At the PBEsol on HSE06 geometries level, V_Ti in tetragonal TiSrO3 (charge -1, spin 1/2, about C1 symmetry, nucleus: Sr with 12 O at 2.49 to 2.90 Å, 2.49 Å from the atom with the most spin) (remark: this charge is never the stable one; the state is in doubt; some of the distortion may be the host's own) shows a nuclear quadrupole coupling constant of ⁸⁷Sr of 23.3 MHz and a net spin within the atom's Voronoi cell of 0.000 electrons.